First-principles data

formula  symmetry  case  functional  remark  result
rhombohedral TaFeMg2O6  R3  -  DFT (r2SCAN)  not the ground state  largest spin moment on one atom 3.996 μB
(100)-oriented tetragonal VAuAg2S4 surface  I-42m  13.8 Å film  HSEsol+SOC  doubtful: this k-mesh is coarse for a metal  electron affinity 5.61 eV
cubic AgCo4Hf  F-43m  Ni dopant on a Co site, 1 in 16  DFT (r2SCAN)  -  lattice constant a 6.826 Å; mean distance from the doped site to its 6 nearest neighbours 2.441 Å; change in volume per atom -0.194 %
(100)-oriented tetragonal In3NSb2 surface  I-4m2  4.2 Å film  HISS+SOC  doubtful: it includes the strain energy of another functional's geometry  surface energy 0.34 J/m2
hexagonal TiSe2  P63/mmc  -  rev-vdW-DF2  -  density of states within about 0.4 eV of the Fermi level 0.504 states/eV per atom
(110)-oriented tetragonal AgKC2 surface  P4/mmm  9.0 Å film  DFT (PBEsol)  -  surface energy 0.15 J/m2
(001)-oriented tetragonal MoAl2O6 surface  P42/mnm  4.3 Å film  DFT (PBEsol)  -  ionization potential 5.79 eV
tetragonal HgNaRb2F6  I4/m  Cs dopant on a Rb site, 25% Cs  TASK  doubtful: the average over energy may be far from the value at the Fermi level itself, and can even change the other way  density of states within about 0.4 eV of the Fermi level 0.528 states/eV per atom
(100)-oriented tetragonal Pd2SrSi2 surface  I4/mmm  6.4 Å film  DFT (PBEsol)  -  density of states within about 0.2 eV of the Fermi level 0.510 states/eV per atom
CdHg2S2Se  C2  neutral Cd interstitial, 24-atom cell, from the pure elements  rVV10  -  formation energy 1.12 eV
tetragonal AlPd14Hf  P4/mmm  neutral Pd vacancy (site 3 of 5), 32-atom cell  r²SCAN+SOC  -  density of states within about 0.4 eV of the Fermi level 0.903 states/eV per atom
hexagonal Gd2O3  P-3m1  -  DD-r²SCANH  -  largest spin moment on one atom 6.936 μB
(100)-oriented tetragonal Ru2PuSi2 surface  I4/mmm  4.1 Å film  DFT (r2SCAN)  -  density of states within about 0.2 eV of the Fermi level 1.088 states/eV per atom; spin polarisation near the Fermi level 37.62 %; largest spin moment on one atom 5.123 μB
monoclinic Bi2ScAg2Li  C2/m  -  DFT (PBEsol)  doubtful: the cell and its end members may not have kept one structure  energy of mixing from Li3ScBi2 and Ag3ScBi2 in the P-3m1 structure -20.68 meV/atom
AuZnGe  F-43m  (110) surface, 6.4 Å film  r²SCAN+SOC  -  calculated band gap 0.00 eV
monoclinic Ga3In2N3As2  Cm  -  DFT (PBEsol)  -  volume 16.7 Å³/atom
(010)-oriented monoclinic BiLaO3 surface  P21/c  9.5 Å film  DFT (PBEsol)  -  surface energy 0.27 J/m2
trigonal IrSF  P3m1  two-dimensional crystal, 4 layers  r²SCAN+D3(BJ)  -  cleavage energy 0.55 J/m2
(010)-oriented monoclinic In3SbS6 surface  P21/m  5.8 Å film  MACE-MPA-0 (machine-learned potential)  -  surface energy 0.46 J/m2
(100)-oriented tetragonal Pd3Ir surface  I4/mmm  3.9 Å film  hybrid DFT (HSE06)  doubtful: it includes the strain energy of another functional's geometry  surface energy 1.76 J/m2
orthorhombic Ni3CoCa4O4  Fmmm  -  DFT (PBEsol)  -  formation energy -1.45 eV/atom
KTaO3  Pm-3m  Re substituting for Ta, 1 in 7  DFT (PBEsol)  doubtful: two programs disagree under PBEsol  substitution energy 5.50 eV
Sc2HfPd3Ge3  Amm2  (110) surface, 7.3 Å film  DFT (PBEsol)  -  work function 4.07 eV
(110)-oriented tetragonal Cu2NiCo2 surface  I4mm  3.5 Å film  DFT (PBEsol)  -  density of states within about 0.2 eV of the Fermi level 1.065 states/eV per atom; spin polarisation near the Fermi level -62.34 %; largest spin moment on one atom 1.845 μB